First-principles data

With r2SCAN+D3(BJ), we obtain for trigonal TaWS<sub>3</sub>Te (P3m1, trigonal) (+1% uniaxial strain along [1-100]) a minimum optical phonon frequency ω<sub>min</sub> at the Γ point (imaginary modes negative) of 23.05 1/cm.
Calculations on rhombohedral indium aluminum selenide In<sub>3</sub>AlSe<sub>6</sub> (R3, rhombohedral) (-1.5% biaxial strain in the (0001) plane) with SevenNet-0 (machine-learned potential) yield a minimum optical phonon frequency ω<sub>min</sub> at the Γ point (imaginary modes negative) of 25.77 1/cm.
Calculations on TaMo3 (Immm) with r²SCAN yield a minimum optical phonon frequency ω<sub>min</sub> at the Γ point (imaginary modes negative) of 164.6 1/cm.
Calculations on cubic Hf-Pt-Ni-Zn compound HfPtNiZn (F-43m, cubic) (-1% biaxial strain in the (111) plane) with r²SCAN yield a minimum optical phonon frequency ω<sub>min</sub> at the Γ point (imaginary modes negative) of 103.3 1/cm.